{"formula": "(100)-oriented NaBiSn2Te4 surface", "sg": "P4/mmm", "xc": "r2SCAN+rVV10", "surface energy [J/m²]": 0.3}
{"formula": "Mo3Mn6InSi2", "sg": "Immm", "case": "no spin", "xc": "r²SCAN", "density [g/cm³]": 8.70, "cohesive energy [eV/atom]": 3.90, "states at Fermi level [per eV per atom]": 0.854}
{"formula": "Al3Si4Sb3", "sg": "P3", "xc": "r2SCAN+rVV10", "energy of formation [eV per atom]": -0.1}
{"formula": "La2ScAlO6", "sg": "P2_1/c", "xc": "r²SCAN", "net moment [μB per atom]": 0.0}
{"formula": "Mn9Ir4Pd7", "sg": "P4/m", "xc": "r²SCAN", "largest atomic moment [μB]": 3.98, "magnetisation [T]": 0.14, "size of the spin polarisation at Fermi level [%]": 12, "lead of parallel spins over the best other order [meV per magnetic atom]": -108}
{"formula": "LiGdHfO4", "sg": "P2/c", "xc": "r²SCAN", "largest atomic moment [μB]": 6.84, "magnetisation [T]": 0.00, "lead of parallel spins over the best other order [meV per magnetic atom]": -2}
{"formula": "MnO", "sg": "Pca2_1", "xc": "r2SCAN+U", "calculated least direct gap [eV]": 1.15}
{"formula": "Tl2NiGeO5", "sg": "P1", "xc": "r2SCAN+U", "volume [Å³ per atom]": 14}
{"formula": "TaNS", "sg": "Pmmn", "xc": "r²SCAN", "volume [Å³ per atom]": 18}
{"formula": "Sr2Cu3O5", "sg": "Immm", "xc": "r2SCAN+U", "density [g/cm³]": 5.97, "energy above competing phases [meV/atom]": 34}
{"formula": "ScIn2N3", "sg": "P3m1", "xc": "r²SCAN", "density [g/cm³]": 6.20, "energy above competing phases [meV/atom]": 102, "cohesive energy [eV/atom]": 4.56, "states at Fermi level [per eV per atom]": 0.06}
{"formula": "BeSi2O5", "sg": "Aem2", "xc": "r2SCAN+rVV10", "volume [Å³ per atom]": 11}
{"formula": "TaVGe2", "sg": "P21", "xc": "r²SCAN", "volume [Å³ per atom]": 16}
{"formula": "Fe3PdN", "sg": "Pm-3m", "xc": "r²SCAN", "energy of formation [eV per atom]": -0.1}
{"formula": "Hg4Po3Te", "sg": "P-43m", "xc": "r2SCAN+rVV10", "density [g/cm³]": 8.69, "energy above competing phases [meV/atom]": 21, "cohesive energy [eV/atom]": 1.66, "states at Fermi level [per eV per atom]": 0.01}
{"formula": "SrY2S4", "sg": "C2/m", "experimental value": "SrY2S4 (Th3P4 type, I-43d): density = 4.25 g/cm³ (X-ray density)", "xc": "r²SCAN", "density [g/cm³]": 3.38, "energy above competing phases [meV/atom]": 26, "cohesive energy [eV/atom]": 5.56}